Computed values

When RhCo$_{4}$NiGa$_{2}$ in R$\bar{3}$m is calculated with DFT (r2SCAN), the crystal density is 9.362 g cm⁻³, the average distance from each atom to its closest neighbor is 2.448 Å, the a-axis lattice constant is 4.067 Å, the c lattice constant is 19.94 Å and the mean distance d$_{avg}$ of the 8 nearest atoms from the Rh site is 2.513 Å.